Ruddlesden-Popper Sr4Ti3O10 with 2 Sr replaced by Ca per 2 formula units, lowest arrangement found, stress-free, space group Pc, the ideal Ruddlesden-Popper cell's axes a ≤ b, single domain at 0 K and fixed strain / LDA (remark: the same calculation in r2SCAN+rVV10 missed its lab check; the Ruddlesden-Popper cell can't hold tilts that may lower it; the cell is polar, so this may be a frozen ferroelectric's response) / mean zero-frequency dielectric permittivity ε(0) 84.5 / static relative permittivity along the a axis 109 / static dielectric constant along b 109 / static dielectric tensor component εcc 35.0